{"formula": "La3Pt2In3 intermetallic", "sg": "P-62m", "xc": "optB88-vdW+U+SOC", "N(E) within ~0.4 eV of E_F [states/eV per atom]": 0.646}
{"formula": "LuCr4Al8", "sg": "I4/mmm", "case": "neutral Cr vacancy, 26-atom cell", "xc": "BLYP", "remark": "doubtful", "N(E) within ~0.4 eV of E_F [states/eV per atom]": 0.722, "spin polarisation of the electronic states near the Fermi level [%]": -6.95, "total spin magnetic moment of the cell [μB]": 2.943, "maximum local spin moment [μB]": 1.659}
{"formula": "GaAl5", "sg": "P-3m1", "case": "In substituting for Ga, 1 in 4", "xc": "PBEsol", "N(E) within ~0.4 eV of E_F [states/eV per atom]": 0.418}
{"formula": "Ta3B2 (tantalum boride)", "sg": "P4/mbm", "xc": "AM05", "N(E) within ~0.4 eV of E_F [states/eV per atom]": 0.291}
{"formula": "SrCa2LaIr intermetallic", "sg": "P4/mmm", "case": "Sc_Sr defect, 25% Sc substitution", "xc": "r2SCAN", "N(E) within ~0.4 eV of E_F [states/eV per atom]": 0.754}
{"formula": "PdNi2Ge4", "sg": "R-3m", "xc": "HSE06", "N(E) within ~0.4 eV of E_F [states/eV per atom]": 0.268}
{"formula": "MAX-phase Ta2GaC", "xc": "r2SCAN", "N(E) within ~0.4 eV of E_F [states/eV per atom]": 0.337}
{"formula": "V2W intermetallic", "sg": "I4/mmm", "case": "Va_W^{0} defect, supercell of 27 atoms", "xc": "HSE06", "N(E) within ~0.4 eV of E_F [states/eV per atom]": 1.018}
{"formula": "ZrTiPd2Si4 (zirconium titanium palladium silicide)", "sg": "Pm", "case": "Ge_Si defect (site 4 of 4), 6.25% Ge substitution", "xc": "r2SCAN", "N(E) within ~0.4 eV of E_F [states/eV per atom]": 0.414}
{"formula": "Cu6Zn intermetallic", "sg": "R-3", "xc": "r2SCAN", "N(E) within ~0.4 eV of E_F [states/eV per atom]": 0.289}
{"formula": "tantalum disilicide", "sg": "P3212", "case": "Ag_Ta defect, 1 of 9 replaced", "xc": "SCAN", "N(E) within ~0.4 eV of E_F [states/eV per atom]": 0.293}
{"formula": "In2CrTeO8", "sg": "Cmmm", "case": "N_O defect (next to 1 Cr), 1 of 16 replaced", "xc": "PBEsol", "N(E) within ~0.4 eV of E_F [states/eV per atom]": 0.117, "spin polarisation of the electronic states near the Fermi level [%]": 69.36, "total spin magnetic moment of the cell [μB]": 2.997, "maximum local spin moment [μB]": 1.694}
{"formula": "Hf5Mo5Ge6 (hafnium molybdenum germanide)", "sg": "P321", "xc": "PBEsol", "N(E) within ~0.4 eV of E_F [states/eV per atom]": 0.673}
{"formula": "Ca5Ag2Cd intermetallic", "sg": "Fmmm", "case": "In_Ag defect, 1 of 8 replaced", "xc": "r²SCAN+SOC", "N(E) within ~0.4 eV of E_F [states/eV per atom]": 0.684}
{"formula": "Sc5ZrRu6", "sg": "C2/m", "case": "Ta substituting for Sc (site 3 of 3), 1 in 10", "xc": "LDA", "N(E) within ~0.4 eV of E_F [states/eV per atom]": 0.731}
{"formula": "rock-salt ZrN", "sg": "Fm-3m", "xc": "PBEsol", "N(E) within ~0.4 eV of E_F [states/eV per atom]": 0.321}
{"formula": "Sc6RuCo intermetallic", "sg": "I4/mmm", "case": "Va_Sc^{0} defect (4-fold site), supercell of 32 atoms", "xc": "r2SCAN", "N(E) within ~0.4 eV of E_F [states/eV per atom]": 0.803, "spin polarisation of the electronic states near the Fermi level [%]": 37.04, "maximum local spin moment [μB]": 1.218}
{"formula": "Ca2TiIr3 intermetallic", "sg": "P63/mmc", "xc": "PBEsol", "N(E) within ~0.4 eV of E_F [states/eV per atom]": 0.697}
{"formula": "Zr8Ni2AlGa intermetallic", "sg": "P422", "xc": "r2SCAN", "N(E) within ~0.4 eV of E_F [states/eV per atom]": 1.198, "enthalpy of mixing ΔH_mix from the P4/mcc end members Zr4NiAl and Zr4NiGa [meV atom⁻¹]": -1.177}
{"formula": "TaNiGe (tantalum nickel germanide)", "sg": "Pnma", "xc": "r2SCAN", "N(E) within ~0.4 eV of E_F [states/eV per atom]": 0.525}
{"formula": "TaMo2S3Se3", "sg": "Cm", "case": "Va_Se^{0} defect (site 2 of 3), supercell of 27 atoms", "xc": "r²SCAN+D3(BJ)", "N(E) within ~0.4 eV of E_F [states/eV per atom]": 0.379}
{"formula": "Ba2CoNiGa4 intermetallic", "sg": "P-1", "xc": "HSE06", "N(E) within ~0.4 eV of E_F [states/eV per atom]": 0.508}
{"formula": "PtAg3 intermetallic", "sg": "Pm-3m", "case": "Li_Ag defect, 1 of 24 replaced", "xc": "HISS", "N(E) within ~0.4 eV of E_F [states/eV per atom]": 0.207}
{"formula": "Ta2Mo5C3N4", "sg": "P-6m2", "xc": "HSE06", "N(E) within ~0.4 eV of E_F [states/eV per atom]": 0.314, "G_H [GPa]": 207.7, "polycrystalline Young's modulus (Hill) [GPa]": 524.9, "single-crystal elastic constant C11 [GPa]": 668.7, "single-crystal elastic constant C12 [GPa]": 197.1, "single-crystal elastic constant C13 [GPa]": 193.8}
{"formula": "Sn5Ge4Si", "sg": "Cm", "case": "neutral Sn vacancy (site 2 of 5), 30-atom cell", "xc": "r2SCAN", "N(E) within ~0.4 eV of E_F [states/eV per atom]": 0.214}
{"formula": "CrB-type manganese monoboride", "case": "Zr_Mn defect, 1 of 12 replaced", "xc": "r2SCAN", "N(E) within ~0.4 eV of E_F [states/eV per atom]": 0.379, "spin polarisation of the electronic states near the Fermi level [%]": 9.30, "total spin magnetic moment of the cell [μB]": 23.07, "maximum local spin moment [μB]": 2.324}
{"formula": "TiAg2Al9 intermetallic", "sg": "P4/mmm", "case": "Va_Al^{0} defect (site 2 of 4), supercell of 48 atoms", "xc": "OFR2", "N(E) within ~0.4 eV of E_F [states/eV per atom]": 0.422}
{"formula": "Zn3Al intermetallic", "sg": "P4/mmm", "case": "Va_Zn^{0} defect (next to 4 Al and 8 Zn), supercell of 32 atoms", "xc": "BLYP", "remark": "doubtful", "N(E) within ~0.4 eV of E_F [states/eV per atom]": 0.284}
{"formula": "MgLaRhSi2 (magnesium lanthanum rhodium silicide)", "sg": "I-4m2", "case": "Ge_Si defect, 1 of 10 replaced", "xc": "r2SCAN", "N(E) within ~0.4 eV of E_F [states/eV per atom]": 0.456}
{"formula": "Pd5S2 (palladium sulfide)", "sg": "P-1", "case": "Cu_Pd defect (10-fold site), 1 of 20 replaced", "xc": "r2SCAN", "remark": "doubtful: the average over energy may be far from the value at the Fermi level itself, and can even change the other way", "N(E) within ~0.4 eV of E_F [states/eV per atom]": 0.544}
{"formula": "CoTeS2", "sg": "R-3m", "xc": "LDA", "N(E) within ~0.4 eV of E_F [states/eV per atom]": 0.532}
{"formula": "Ca2ScPd4Ge3 (calcium scandium palladium germanide)", "sg": "P-4m2", "case": "N_i^{0} defect, supercell of 30 atoms", "xc": "PBEsol", "N(E) within ~0.4 eV of E_F [states/eV per atom]": 0.542}